We ran RPBE//r²SCAN+rVV10 on the removal of one surface atom as H2O(g) on initially pristine α-Al₂O₃(0001) with HCl adsorbed at 15.3 nm⁻² (cell area 1.37 nm²) (remark: not checked against measurements; a rebuilt layer, which a real surface needn't reach; an upper bound) and found that its removal energy of the most easily removed site found, with surface species providing any ligands is 0.91 eV.